When cubic RbF (100) with a fcc Au (100) overlayer, lattice match 2 is calculated with r2SCAN+rVV10 with HSE06 band edges (remark: this method failed a lab check: a barrier's change between two metals on one substrate), the n-type barrier height is 4.17 eV and the p-type barrier height is 3.57 eV.

When Fm-3m Al(110) on P21/c LaTaO4(100) is calculated with r2SCAN+rVV10 with HSE06 band edges (remark: this method failed a lab check: a barrier's change between two metals on one substrate), the n-type barrier height is 0.226 eV and the p-type barrier height is 4.77 eV.

We ran r2SCAN+rVV10 with HSE06 band edges on tetragonal CdGeAs2 (100) with a hexagonal NbN (10-10) overlayer (remark: this method failed a lab check: a barrier's change between two metals on one substrate) and found that its n-type barrier height is 0.167 eV and its p-type barrier height is 0.286 eV.

We ran r2SCAN+rVV10 with HSE06 band edges on Pm-3m NiAl(110) on Pnma LaYO3(001) (remark: this method failed a lab check: a barrier's change between two metals on one substrate) and found that its n-type barrier height is 2.82 eV and its p-type barrier height is 3.54 eV.

When Im-3m Nb(110) on Fm-3m LaN(100), fit 2 is calculated with r2SCAN+rVV10 with HSE06 band edges (remark: this method failed a lab check: a barrier's change between two metals on one substrate), the n-type barrier height is -0.628 eV and the p-type barrier height is 1.27 eV.

When hexagonal AgCoO2 (10-10) with a cubic CoAl (110) overlayer is calculated with r2SCAN+rVV10 with HSE06 band edges (remark: this method failed a lab check: a barrier's change between two metals on one substrate), the n-type barrier height is 1.26 eV and the p-type barrier height is 1.53 eV.

We ran r2SCAN+rVV10 with HSE06 band edges on tetragonal BaTiO3 (100) with a hexagonal SrPd5 (10-10) overlayer, lattice match 2 (remark: this method failed a lab check: a barrier's change between two metals on one substrate) and found that its n-type barrier height is 0.0651 eV and its p-type barrier height is 3.22 eV.

When β-BaCu4S3 (011) with a rhombohedral Ni3S2 (21-31) overlayer is calculated with r2SCAN+rVV10 with HSE06 band edges (remark: this method failed a lab check: a barrier's change between two metals on one substrate), the n-type barrier height is 0.458 eV and the p-type barrier height is 0.409 eV.

We ran r2SCAN with HSE06 band edges on Yb3Ge5 on top of SiGe (110) and found that its n-type barrier height is 0.873 eV and its p-type barrier height is 0.162 eV.

We ran r2SCAN+rVV10 with HSE06 band edges on monoclinic Y2SiO5 (10-1) with a cubic YSe (100) overlayer (remark: this method failed a lab check: a barrier's change between two metals on one substrate) and found that its n-type barrier height is 1.33 eV and its p-type barrier height is 5.23 eV.

When trigonal CaMg2Bi2 (0001) with a tetragonal MnGa (110) overlayer is calculated with r2SCAN+rVV10 with HSE06 band edges (remark: this method failed a lab check: a barrier's change between two metals on one substrate), the n-type barrier height is 0.662 eV.

When Ca5Ge3 on top of Si (111) is calculated with r2SCAN with HSE06 band edges, the n-type barrier height is 0.709 eV and the p-type barrier height is 0.410 eV.

When Sn on top of In2AsP (110) is calculated with r2SCAN with HSE06 band edges (remark: this method failed a lab check: a barrier's change between two contacts on one III–V crystal; this method failed a lab check: a barrier's change between two nitrides or other such compounds on Si or Ge), the n-type barrier height is -0.0733 eV and the p-type barrier height is 0.824 eV.

We ran r2SCAN+rVV10 with HSE06 band edges on Ag(001) on PbWO4(101) (scheelite structure) and found that its n-type barrier height is 1.70 eV.

We ran r2SCAN+rVV10 with HSE06 band edges on orthorhombic BaCO3 (100) with a hexagonal C (0001) overlayer (remark: this method failed a lab check: a barrier's change between two metals on one substrate) and found that its n-type barrier height is 3.97 eV and its p-type barrier height is 2.30 eV.

We ran r2SCAN+rVV10 with HSE06 band edges on monoclinic Sr2B2O5 (001) with a hexagonal ScB2 (0001) overlayer, lattice match 3 (remark: this method failed a lab check: a barrier's change between two metals on one substrate) and found that its n-type barrier height is 3.66 eV and its p-type barrier height is 2.51 eV.